AgCrK4As2 [Imm2, #44]
functional: r²SCAN
magnetic moment per atom: 0.0 μB per atom